DFT results

LDA run on monoclinic Al4Si4Te3Se (Pm) (remark: doubtful: it includes the strain energy of another functional's geometry) finished: mixing energy relative to AlSiTe and AlSiSe in the R-3m structure = 3.938 meV/atom